[GGA-PBEsol] CaBi2O6 (No. 136), neutral O vacancy defect (site 1 of 2), supercell size: 36 atoms (remark: doubtful): net spin moment of the cell = 0.222 μB, largest spin moment on one atom = 0.047 μB
[r2SCAN meta-GGA] TiV2Mn (Immm): density of states within about 0.2 eV of the Fermi level = 0.997 states/eV per atom, mean Fermi velocity = 2.942 10⁵ m/s
[HSE06 hybrid DFT] CoNi2Cu (No. 166), (11-20) slab, 3.7 Å slab (remark: doubtful: the run may have ended in a false, metastable or unconverged electronic or spin state): density of states within about 0.2 eV of the Fermi level = 0.253 states/eV per atom, spin polarisation near the Fermi level = -3.74 %, largest spin moment on one atom = 2.154 μB
[SG4] B-Ta2O5, (001) slab, 13.4 Å slab (remark: doubtful: it includes the strain energy of another functional's geometry): surface energy = 1.6 J/m2
[AM05] BaFeTeO6 (No. 149), neutral Te interstitial, supercell size: 27 atoms: net spin moment of the cell = 11.93 μB, largest spin moment on one atom = 3.457 μB
[GGA-PBEsol] Ti5Ta3N4 (No. 99), O substitutional on N (site 4 of 4), substitution level 1/16: substitution energy = -1.1 eV
[DFT-LDA] Pd6ZnIn5 (No. 12), (010) slab, 20.5 Å slab: work function = 4.6 eV
[r2SCAN meta-GGA] AgTeCl5F (No. 107): density = 2.978 g/cm³, mean distance to the nearest neighbour = 2.332 Å, lattice constant a = 7.159 Å, lattice constant c = 9.395 Å, mean distance from Cl to its nearest neighbour = 2.461 Å
[r2SCAN meta-GGA] IrSbP (P21/c), (010) surface, 6.2 Å film: ionization energy = 5.2 eV
[r2SCAN meta-GGA] CdCN2 (No. 166), vanadium substitutional on Cd, dopant: V, 6.25% (remark: doubtful): computed widest gap near the Fermi level = 1.629 eV
[PBEsol+DMFT] GaVO4 (No. 30), Si substitutional on Ga, dopant: Si, 25%: largest lasting moment of a d shell in the paramagnet = 0.963 μB, largest instantaneous moment of a d shell = 1.603 μB
[r2SCAN meta-GGA] NiCu3 (No. 139), (100) slab, 8.9 Å slab: work function = 4.7 eV